Simulation summary

According to r2SCAN+rVV10, monoclinic Li₃PaS₄ [P2/c] has a magnetic moment per atom of 0.0 Bohr magnetons per atom.
At the r²SCAN level, Hf4TiN6 [Cmcm] shows an average volume per atom of 12 Å³/atom.
According to r²SCAN, trigonal Zn₁₇CoW₁₈N₃₆ [P-3m1] has an E_form of -0.4 eV per atom.
At the r²SCAN level, the (310) surface of SrIr4Ge6 [I-42m] shows a surface energy γ of 1.3 J/m^2.
At the r²SCAN level, tetragonal Ho₂MgGe₂ [P4/mbm] shows an E_form of -0.9 eV per atom.
At the HSE06+D3 level, MoOF3 [Imm2] shows a largest local moment of 0.40 Bohr magnetons, a saturation magnetization of 0.00 T and a lowest energy among non-FM spin configurations, referenced to FM of -16 meV per magnetic atom.
At the r²SCAN level, a neutral O monovacancy in Ruddlesden–Popper Sr₄Ru₃O₁₀ [Cmce] shows a change in total supercell magnetisation on introducing a vacancy of 0.00 Bohr magnetons.
At the HSE06 level, monoclinic Ba₂ZnO₃ [C2/c] shows a computed VBM–CBM gap of 4.4 eV.
At the LDA level, Ti5VC6 [C2/m] shows a Wulff-averaged surface energy of 1.92 J/m^2, a flatness of the crystal's equilibrium form of 1, a degree of elongation of the equilibrium particle shape of 1, a sphericity Ψ of the equilibrium particle shape of 0.81 and a formation energy at a particle size of 5 nm of -0.707 eV per atom.
According to r²SCAN, a (1 1 0)-oriented monoclinic InGa₂AlO₆ surface [C2/c] (remark: about 0.4 eV more on a face of like energy) has an electron affinity at the semilocal level of 4.40 eV and a depth of the valence band maximum below the vacuum level in semilocal DFT of 7.12 eV.
According to r2SCAN+rVV10, orthorhombic K₂LiAlP₂ [Ibam] has an average volume per atom of 23 Å³/atom.
According to r²SCAN, a (10-10)-oriented hexagonal YAgO₂ surface [P6₃/mmc] has a valence band maximum below the vacuum level of 5.3 eV.
According to r²SCAN, TaPd5 [Cmmm] has a B0 of 201 GPa.
At the r²SCAN level, cubic KPaO₃ [Pm-3m] shows an electronic dielectric permittivity εel (r2SCAN meta-GGA) of 4.11.
At the r²SCAN level, the (100) surface of Co2SiO4 [Pnma] (remark: on (100), next to Co) shows a DFT-r2SCAN energy of side-by-side CH₄ dissociation products of 1.48 eV.
At the r²SCAN level, a (1 3 0)-oriented tetragonal Nb₃Si surface [I-4] shows a vacuum work function of 4.1 eV.